* beryllium telluride (110) covered by aluminum(110): r2SCAN+rVV10 (remark: this method failed a lab check: work of separation) work of separation 0.640 J/m²
* RbLuSe2(0001) covered by potassium iodide (100): r2SCAN+rVV10 work of separation 0.203 J/m², shortest distance across 3.03 Å, interface dipole 1.27 eV
* SrHfO3 (Pnma): r2SCAN meta-GGA density 7.64 g/cm³, energy above competing phases -49 meV/atom, cohesive energy 6.99 eV/atom; vs experiment: density 7.6 g/cm³ (orthorhombic perovskite)
* KInTe2(100) grown on indium phosphide (111)B: r2SCAN+rVV10 with HSE06 band edges valence offset (film less substrate) 0.213 eV, conduction offset (film less substrate) 0.441 eV
* F-43m AgI(100) on Pmn21 Te2SO7(010): r2SCAN+rVV10 with HSE06 band edges valence offset (film less substrate) 2.89 eV, conduction offset (film less substrate) 0.336 eV
* magnesium telluride (11-20) covered by aluminum(111): r2SCAN+rVV10 shortest distance across 2.81 Å, interface dipole -0.435 eV
* cubic carbon(111) covered by trinickel boride (010): r2SCAN+rVV10 shortest distance across 1.60 Å
* osmium(0001) covered by rhenium(0001): r2SCAN+rVV10 work of separation 7.02 J/m², shortest distance across 2.70 Å, contact potential -0.317 eV
* Cmcm CaAg(001) on F-43m BAs(111)B, fit 2: r2SCAN+rVV10 shortest distance across 2.68 Å
* Fm-3m BaSe(100) on R-3 Y6WO12(01-12), fit 2: r2SCAN+rVV10 work of separation 0.869 J/m², shortest distance across 2.55 Å, interface dipole 1.42 eV
* lanthanum oxysulfide (0001) grown on actinium oxide (0001): r2SCAN+rVV10 with HSE06 band edges valence offset (film less substrate) 0.541 eV, conduction offset (film less substrate) -0.257 eV
* P42/mnm SnO2(100) on R3m BaTiO3(11-20): r2SCAN+rVV10 work of separation 1.87 J/m², shortest distance across 1.94 Å, interface dipole 1.72 eV
* In3GaN4 (Pmn21): r2SCAN meta-GGA volume 14.4 Å³/atom
* Zr6CuSn2 (P-62m), compare: mixture: BEEF-vdW against the same mixture relaxed again energy in BEEF-vdW above the mixture of its competing phases 29 meV per atom
* strontium stannate (010) covered by hexagonal niobium nitride (10-12), coincidence cell 2: r2SCAN+rVV10 (remark: this method failed a lab check: work of separation) work of separation 3.59 J/m²
* barium selenide (100) grown on barium orthovanadate (01-12): r2SCAN+rVV10 with HSE06 band edges valence offset (film less substrate) 2.57 eV, conduction offset (film less substrate) -0.102 eV
* ferroelectric orthorhombic hafnium oxide (100) covered by argon(100): r2SCAN+rVV10 work of separation 0.205 J/m², shortest distance across 3.42 Å, interface dipole -0.424 eV
* Fm-3m Ag(110) on P63/mmc PdTe(10-10): r2SCAN+rVV10 work of separation 1.60 J/m², shortest distance across 2.85 Å, contact potential -0.718 eV
* PbHg4CdZn3Sn3O16 (P2): HSE06 hybrid DFT calculated least direct gap 1.34 eV, calculated band gap with spin-orbit coupling 1.33 eV
* CoGa(110) covered by zirconium nitride (100): r2SCAN+rVV10 work of separation 2.40 J/m², shortest distance across 1.98 Å, contact potential -2.87 eV
* Ta6CN2 (P312): r2SCAN+rVV10 density 15.58 g/cm³, energy above competing phases -8 meV/atom, cohesive energy 8.45 eV/atom, states at Fermi level 0.28 per eV per atom
* gallium/amorphous alumina interface: r2SCAN meta-GGA (remark: a learned potential made the glass) work function of the parted electrode 4.22 eV, unrelaxed work of separation 0.748 J/m²
* (111) silica surface (Fd-3m): r2SCAN meta-GGA surface energy 1.73 J/m2; vs experiment: SiO2 (phase not stated): mean surface energy 0.307 J/m² (silica)
* gallium antimonide (110) covered by Ti3O(0001), coincidence cell 3: r2SCAN+rVV10 shortest distance across 2.54 Å, interface dipole 0.693 eV